Compound  System  Functional  Remark  Site-averaged initial-state O 1s CLBE shift relative to the same sites without the defect [eV]
amorphous form of InGaZnO4  12 O atoms (those within 4 Å of the defect) at an O vacancy holding one H (charge +1; as H on metal; the missing O was bonded to 2 Ga and 1 Zn; nearest metals Ga at 1.8 Å, Zn at 2.0 Å, Ga at 2.8 Å, In at 2.9 Å and In at 3.4 Å)  DFT (r2SCAN)  not checked against measurements; a learned potential made the glass; includes a lasting rearrangement of the glass; without the cell's charged background, about 0.2 eV higher per unit of positive charge  0.03